First-principles data

N2 Ti3 Zr1 in Imma, no. 74 / HSE06 / volume per atom 13.0 A^3/atom